Calculated properties

## a single Ru adatom on one layer of pseudomorphic Al on Cu(111)
r2SCAN+rVV10 results
remark: the adatom is metastable, as it's lower once it enters or rearranges the surface; the adatom is partly embedded, or the surface buckles under it; the added element's arrangement is assumed
energy change on exchange with a surface atom: -1.985 eV